DFT results

We ran ωB97M-V//r2SCAN+rVV10 on gaseous Ga(CH3)3 (remark: only r2SCAN+rVV10 has a lab check's verdict) and found that its ΔE$_{dim}$ per dimer, negative when the dimer is bound is -0.30 eV. We ran HSE06-D3(BJ)//r2SCAN+rVV10 on gaseous InF2Cl (remark: only r2SCAN+rVV10 has a lab check's verdict) and found that its ΔE$_{dim}$ per dimer, negative when the dimer is bound is -1.98 eV. We ran ωB97M-V//r2SCAN+rVV10 on gaseous AlI3 (remark: only r2SCAN+rVV10 has a lab check's verdict) and found that its ΔE$_{dim}$ per dimer, negative when the dimer is bound is -1.14 eV.